DFT results

trigonal ZrTa2Mo6 (No. 162) | MS1 | electronic DOS in a window of about ±0.2 eV centered on the Fermi energy: 0.606 states/eV per atom
tetragonal MgYZn2Ga (No. 119) | r2SCAN-L | electronic DOS in a window of about ±0.2 eV centered on the Fermi energy: 0.429 states/eV per atom
rhombohedral V3InO6 (No. 146) | DFT-LDA | electronic DOS in a window of about ±0.2 eV centered on the Fermi energy: 0.773 states/eV per atom | spin polarization ratio near the Fermi energy: 98.77 % | largest atomic spin magnetic moment: 1.879 μB
cubic YZrCu2 (No. 225) | TM | electronic DOS in a window of about ±0.2 eV centered on the Fermi energy: 1.148 states/eV per atom | average electron speed at the Fermi level: 2.701 10⁵ m/s | spin polarization ratio near the Fermi energy: 30.41 % | largest atomic spin magnetic moment: 0.286 μB
HfTe2 (P63mc), -1% biaxial strain in the (0001) plane | LAK | electronic DOS in a window of about ±0.2 eV centered on the Fermi energy: 0.216 states/eV per atom
trigonal Al3BN2As2 (No. 156), using the Al3BN2P2 cell parameters | rMS-RPBEl | electronic DOS in a window of about ±0.2 eV centered on the Fermi energy: 0.124 states/eV per atom
Ba2In6BiSb (Amm2) | DFT (PBEsol) | electronic DOS in a window of about ±0.2 eV centered on the Fermi energy: 0.421 states/eV per atom
orthorhombic PdNi3Si4 (No. 38) | r2SCAN+rVV10 | electronic DOS in a window of about ±0.2 eV centered on the Fermi energy: 0.252 states/eV per atom